Computed values

With DFT (r2SCAN), we obtain for La3Po4 (Cmmm) a theoretical density of 7.22 g/cm³, an E_hull (compound itself excluded from the hull) of 17 meV/atom, a cohesive energy E_c of 4.46 eV per atom and a DOS at the Fermi level of 0.40 per eV per atom.